crystal, space group, theory, remark, ΔE_f [eV per atom]
Zr3Ge3N8, No. 166, PBEsol, doubtful: it includes the strain energy of another functional's geometry, -0.7